DFT results

Within the study of a defect (r2SCAN+rVV10, against HSE06's band edges, with one trapped carrier's self-interaction removed), a silicon atom occupying a nitrogen lattice site (SiN) in h-BN (space group P6_3/mmc) is found to have a defect formation energy for a midgap Fermi level, minimized over the allowed atomic chemical potentials of 6.43 eV.

Within r2SCAN meta-GGA, bismuth osmium oxide (Bi6OsO12) (space group R-3) is found to have a shear modulus μ of 27 GPa and a modulus of elasticity of 72 GPa.

A chromium atom occupying a silicon lattice site (CrSi) in MgSiO3 orthopyroxene was studied in the study of a defect (r2SCAN, against HSE06's band edges), where its defect formation energy for a midgap Fermi level, minimized over the allowed atomic chemical potentials equals 0.78 eV.

The (110) surface plane of strontium gold selenide (SrAu2Se2) (space group I4_1/amd) was studied in r2SCAN meta-GGA, where its ionization potential (IP) equals 5.62 eV.

Ag1 C1 O3 Rb1 (space group Ibca) was studied in r2SCAN meta-GGA, where its volumetric mass density equals 4.47 g cm⁻³, its energy relative to the most stable decomposition products equals -40 meV/atom and its atomization energy per atom equals 4.68 eV per atom.

Within HSE06 hybrid DFT, magnesium mercury telluride (Mg2HgTe3) (space group Cc) is found to have a calculated bandgap energy of 2.08 eV.

lanthanum silver selenide (La5AgSe8) (space group I-4) was studied in HSE06 hybrid DFT, where its calculated bandgap energy equals 2.15 eV.

Within r2SCAN meta-GGA, Ba1 Ni1 O6 Te1 (space group P312) is found to have a volumetric mass density of 5.40 g cm⁻³, an energy relative to the most stable decomposition products of -39 meV/atom and an atomization energy per atom of 4.53 eV per atom.

praseodymium nitride (Pr2N) (space group R-3m) was studied in r2SCAN meta-GGA, where its formation energy equals -0.97 eV per atom.

bismuth iridium oxide (BiIrO4) (space group C2/c) was studied in r2SCAN meta-GGA, where its net spin moment equals 0.00 μ_B/atom.

lithium copper germanide (Li2CuGe) (space group F-43m) was studied in r2SCAN+rVV10, where its bulk modulus B0 equals 70 GPa.

Within r2SCAN meta-GGA, the (001) surface plane of Cu-Zn-In compound Cu14ZnIn (space group P4/mmm) (remark: on the Cu side of (001), next to Cu) is found to have a r2SCAN NH3* dissociation barrier of 1.29 eV, an activation barrier Ea for dissociative adsorption of NH3(g) calculated with the r2SCAN functional of 0.77 eV, a r2SCAN dissociative adsorption energy of NH3 (adjacent fragments) of -0.33 eV and an ETS(NH3 dissociation, r²SCAN) of 0.766 eV.

gallium selenide (Ga2Se5) (space group C2/m) was studied in the RPA on parting layers (on PBEsol's orbitals, with r2SCAN+rVV10's spacing and relaxation), where its RPA exfoliation energy equals 16.8 meV Å⁻².

Within the study of doping limits (r2SCAN, against HSE06's band edges), mercury beryllium sulfide (Hg3BeS4) (space group I-42m) is found to have an n-type dopability limit below the conduction-band minimum (CBM) of -0.31 eV, a p-type doping limit above the VBM of 0.17 eV and a lower of the n-type and p-type doping limits of -0.31 eV.

Ge1 Sb4 Sn1 Zn2 (space group I-4) was studied in HSE06 hybrid DFT, where its calculated minimum vertical gap between the valence and conduction bands equals 0.47 eV, its calculated band gap with SOC equals 0.23 eV, its volumetric mass density equals 5.57 g cm⁻³ and its energy relative to the most stable decomposition products equals 15 meV/atom.

Within r2SCAN meta-GGA, the (111) surface plane of Nd-Mg-Ag compound NdMg2Ag (space group Fm-3m) is found to have a vacuum work function of 3.32 eV.